Simulation summary

Task: estimate the PET-OMat-S (machine-learned potential) result for TaW2Mo2 (R-3m).
Answer: Hill-averaged shear modulus GH 104.3 GPa, Young's modulus (Voigt–Reuss–Hill average) 275.6 GPa, c11 388.9 GPa, c12 183.7 GPa, c13 195.7 GPa and c33 384.3 GPa

Task: estimate the PET-MAD-S 1.6 (machine-learned potential) result for orthorhombic Al2CuPd2Y3Mg (Amm2).
Answer: Hill-averaged shear modulus GH 31.74 GPa, Young's modulus (Voigt–Reuss–Hill average) 83.22 GPa, ν_VRH 0.311, aggregate compressional wave velocity VP 4.532 km s⁻¹, vt (polycrystal) 2.374 km s⁻¹ and elastic-constant Debye temperature TD 289.5 K

Q: What does PET-OMat-S (machine-learned potential) give for hexagonal Bi3Ga3Zr10 (P-62m)?
A: The Hill-averaged shear modulus GH is 40.19 GPa, the Young's modulus (Voigt–Reuss–Hill average) is 106.5 GPa, the c11 is 166.9 GPa, the c12 is 104.0 GPa, the c13 is 43.94 GPa and the c33 is 198.8 GPa.

Task: estimate the PET-MAD-S 1.6 (machine-learned potential) result for orthorhombic WCs2OBr2Cl3 (Fmm2).
Answer: Hill-averaged shear modulus GH 6.20 GPa, Young's modulus (Voigt–Reuss–Hill average) 15.64 GPa, maximum phonon frequency at Γ (simulation cell) 986.0 cm-1, Cs2WOBr5–Cs2WOCl5 mixing energy (I4mm endmembers as reference) 1.550 meV/atom, ν_VRH 0.260 and aggregate compressional wave velocity VP 2.108 km s⁻¹

Task: estimate the MACE-MPA-0 (machine-learned potential) result for orthorhombic Zn5Se2Te3 (Imm2).
Answer: Hill-averaged shear modulus GH 21.97 GPa, Young's modulus (Voigt–Reuss–Hill average) 57.09 GPa, ν_VRH 0.299, aggregate compressional wave velocity VP 3.809 km s⁻¹, vt (polycrystal) 2.039 km s⁻¹ and elastic-constant Debye temperature TD 225.3 K

Q: What does MACE-MPA-0 (machine-learned potential) give for rhombohedral Pt3Co3Ti2 (R-3m)?
A: The Hill-averaged shear modulus GH is 124.0 GPa, the Young's modulus (Voigt–Reuss–Hill average) is 317.6 GPa, the c11 is 433.9 GPa, the c12 is 164.4 GPa, the c13 is 135.5 GPa and the c33 is 428.0 GPa.

Q: What does MACE-MPA-0 (machine-learned potential) give for orthorhombic Ag7CuRh (Imm2)?
A: The Hill-averaged shear modulus GH is 32.92 GPa, the Young's modulus (Voigt–Reuss–Hill average) is 88.76 GPa, the maximum phonon frequency at Γ (simulation cell) is 154.5 cm-1, the RhCu8–RhAg8 mixing energy (I4/mmm endmembers as reference) is 34.74 meV/atom, the ν_VRH is 0.348 and the aggregate compressional wave velocity VP is 3.750 km s⁻¹.

Task: estimate the MACE-MPA-0+D3(BJ) (machine-learned potential) result for orthorhombic AgZnCsS2 (Cmme).
Answer: Hill-averaged shear modulus GH 10.58 GPa, Young's modulus (Voigt–Reuss–Hill average) 27.80 GPa, maximum phonon frequency at Γ (simulation cell) 329.6 cm-1, ν_VRH 0.314, aggregate compressional wave velocity VP 2.882 km s⁻¹ and vt (polycrystal) 1.502 km s⁻¹